Computed values

| crystal | space group | theory | result |
|---|---|---|---|
| monoclinic La<sub>3</sub>CO<sub>2</sub>I<sub>3</sub> | C2/m | r2SCAN+rVV10 | formation energy per atom -2.38 eV per atom |
| tetragonal CuMgGe | P4/nmm | DFT (r2SCAN) | upper edge of the occupied d band -2.36 eV |
| orthorhombic Ta<sub>3</sub>B<sub>3</sub>C | Cmcm | DFT (r2SCAN) | cell volume per atom 10.3 Å³ per atom |
| trigonal Nb<sub>2</sub>ScRb<sub>3</sub>O<sub>8</sub> | P-3m1 | r2SCAN+rVV10 | formation energy per atom -2.84 eV per atom |